Computed values

CsLaPbF6 (P31c), P3 ordered phase, 100% dissimilar pairs by HSE06 → cell volume per atom 17.7 Å³/atom
K2MnBr4 (I4/mmm), in the unit cell of Rb2MnBr4 by r²SCAN → K0 14 GPa
NiPt5Zn4 (P4/mmm) by r2SCAN+rVV10 → formation energy -0.51 eV atom⁻¹
niobium hemicarbide (P-3m1) by SevenNet-l3i5 (machine-learned potential) → K0 205 GPa
Ni5PdGe3 (Amm2) by HISS (remark: doubtful: it relaxed to a cell whose proportions differ from the given one's by over 8%) → average DOS within approximately ±0.2 eV of the Fermi level 0.172 states/eV per atom
Ca2MgHg4Ga3 (P-4m2), on the lattice of Ca2MgAu4Ga3 by r2SCAN+SOC → average DOS within approximately ±0.2 eV of the Fermi level 0.360 states/eV per atom
Ca2RuBiO6 (C2/m) by r²SCAN → net magnetic moment μ 0.30 μB per atom
VNi5As (P4/mmm) by SevenNet-0 (machine-learned potential) (remark: without LO-TO splitting) → highest phonon wavenumber at q = 0 (without LO–TO splitting) 277 1/cm
SbNO2F6 (Cmmm), 4 GPa by HSE06+BSE → electron–hole binding energy of the lowest direct excitonic state 3.135 eV, lowest bright exciton energy 4.681 eV, reflectance at 589 nm 5.081 %, refractive index n (λ = 589 nm) 1.582
ordered Rb0.5K0.5ClF6 (R-3), (11-20) in-plane biaxial strain of +2% by GGA-PBEsol → E_strained − E_unstrained 0.202 meV/atom, average of the two in-plane principal stresses (tension taken as positive) 0.567 GPa
CdZnTe2 (Pna21), -3.6% uniaxial strain along [001], other dimensions held by PET-OMat-S (machine-learned potential) → E_strained − E_unstrained 10.04 meV/atom, σ_uniaxial (tensile > 0) -2.799 GPa
Mn2Al (I4/mmm) by optPBE-vdW → lowest zone-centre optic mode frequency (negative when imaginary) 294.9 1/cm